Relaxed structures from a DFT study of the reaction AlH3(N(CH3)3)* → AlH3* + N(CH3)3* on Al-terminated γ-TiAl(110) precovered with 8.8 Cl per nm²

They can include metastable forms and reference structures, such as a clean host or a free molecule. Learned potentials proposed many of the starting structures, and made any amorphous part.

A slab (Al48Cl12Ti36), relaxed in rev-vdW-DF2 with the first 48 atoms held:
96
Lattice="12.1905 0 0 -4.0635 11.2331 0 0 0 27.5" pbc="T T F"
Al 0 1.404 6
Al 4.064 1.404 6
Al 8.127 1.404 6
Al 0 4.212 6
Al 4.064 4.212 6
Al 8.127 4.212 6
Al 0 7.021 6
Al 4.064 7.021 6
Al 8.127 7.021 6
Al 0 9.829 6
Al 4.064 9.829 6
Al 8.127 9.829 6
Ti 2.032 0 7.404
Ti 6.095 0 7.404
Ti 10.159 0 7.404
Ti 2.032 2.808 7.404
Ti 6.095 2.808 7.404
Ti 10.159 2.808 7.404
Ti -2.032 5.617 7.404
Ti 2.032 5.617 7.404
Ti 6.095 5.617 7.404
Ti -2.032 8.425 7.404
Ti 2.032 8.425 7.404
Ti 6.095 8.425 7.404
Al 0 1.404 8.808
Al 4.064 1.404 8.808
Al 8.127 1.404 8.808
Al 0 4.212 8.808
Al 4.064 4.212 8.808
Al 8.127 4.212 8.808
Al 0 7.021 8.808
Al 4.064 7.021 8.808
Al 8.127 7.021 8.808
Al 0 9.829 8.808
Al 4.064 9.829 8.808
Al 8.127 9.829 8.808
Ti 2.032 0 10.212
Ti 6.095 0 10.212
Ti 10.159 0 10.212
Ti 2.032 2.808 10.212
Ti 6.095 2.808 10.212
Ti 10.159 2.808 10.212
Ti -2.032 5.617 10.212
Ti 2.032 5.617 10.212
Ti 6.095 5.617 10.212
Ti -2.032 8.425 10.212
Ti 2.032 8.425 10.212
Ti 6.095 8.425 10.212
Al 8.124 1.4 11.575
Al 4.063 4.187 11.596
Al 8.121 4.239 11.554
Al 4.063 7.014 11.578
Al 4.056 9.822 11.579
Al -0.005 1.405 11.725
Al 4.039 1.398 11.664
Al -0.032 4.206 11.706
Al 0.026 6.977 11.682
Al 8.145 7.073 11.653
Al 0.008 9.812 11.682
Al 8.147 9.838 11.721
Ti 6.178 2.841 12.873
Ti 10.051 5.576 12.945
Ti 6.093 5.679 12.937
Ti 6.136 0.036 12.989
Ti 2.182 5.579 13.048
Ti -1.936 8.361 13.042
Ti 2.087 8.363 13.029
Ti 5.996 8.425 12.966
Ti 5.991 11.225 13.039
Ti 10.006 2.816 13.095
Ti 2.01 2.864 13.075
Ti -1.995 11.209 13.069
Al 4.004 9.823 14.295
Al 7.916 1.418 14.438
Al 4.391 4.246 14.354
Al 7.984 4.231 14.396
Al 4.046 7.03 14.454
Al 0.522 9.887 14.531
Al 4.653 1.462 14.674
Cl 2.206 1.48 15.044
Cl -1.553 6.694 15.028
Al 7.078 10.02 15.044
Al -1.151 4.032 15.137
Cl 1.239 4.461 15.1
Al 1.102 7.285 15.138
Cl -1.776 9.73 15.125
Al 10.473 1.415 15.342
Al 6.584 6.521 15.412
Cl 4.601 3.049 16.434
Cl 7.699 8.299 16.445
Cl 8.51 1.358 16.72
Cl 7.719 4.97 16.664
Cl 4.698 6.794 16.765
Cl 11.752 0.282 16.869
Cl -1.202 4.041 17.294
Cl 1.062 7.223 17.267
